DFT results

HSE06 predicts that KPrS2 in No. 166 has an electronic permittivity of 4.41, a refractive index of 2.10, a birefringence of 0.259, a reflectance below the gap of 0.126 and an electronic polarisability of 14.2 Å³ per formula unit. r²SCAN predicts that Ti3O3N2 in No. 8 has an electronic permittivity of 7.88, an ionic permittivity of 31.5, a refractive index of 2.81, a birefringence of 0.462, a reflectance below the gap of 0.225 and an electronic polarisability of 15.1 Å³ per formula unit. HSE06 gives C7H5NdO7S in No. 2 an electronic permittivity of 2.93, a refractive index of 1.71, a birefringence of 0.315, a reflectance below the gap of 0.069 and an electronic polarisability of 21.0 Å³ per formula unit. r²SCAN predicts that Li4TeO5 in No. 2 has an electronic permittivity of 3.20, an ionic permittivity of 13.7, a refractive index of 1.79, a birefringence of 0.080, a reflectance below the gap of 0.080 and an electronic polarisability of 9.20 Å³ per formula unit. HSE06 gives ZnRe2O8 in P-3m1 an electronic permittivity of 2.92, a refractive index of 1.71, a birefringence of 0.049, a reflectance below the gap of 0.068 and an electronic polarisability of 15.8 Å³ per formula unit. HSE06 predicts that Cs2Te2 in No. 55 has an electronic permittivity of 4.77, a refractive index of 2.18, a birefringence of 0.314, a reflectance below the gap of 0.138 and an electronic polarisability of 23.3 Å³ per formula unit. r²SCAN gives Zn2InGaO5 in No. 194 an electronic permittivity of 4.07, an ionic permittivity of 6.25, a refractive index of 2.02, a birefringence of 0.004, a reflectance below the gap of 0.114 and an electronic polarisability of 12.7 Å³ per formula unit. HSE06 gives ZrNbO4F in P2221 an electronic permittivity of 3.98, a refractive index of 2.00, a birefringence of 0.240, a reflectance below the gap of 0.111 and an electronic polarisability of 11.1 Å³ per formula unit.